Task: estimate the MACE-MPA-0 (machine-learned potential) result for tetragonal BiIn2Sb (P4mm).
Answer: formation energy referenced to the P4/nmm phases of InBi and InSb -0.351 meV per atom